AgAuZn2 in Fm-3m, (100) surface, ending in half a plane of Zn over AgAu by r2SCAN meta-GGA => surface energy 1.0 J m-2
tetragonal AlTa2O6 in P4_2/mnm, #136, (100) surface plane, outermost layer O, subsurface 2 O by r2SCAN meta-GGA => surface energy 1.2 J m-2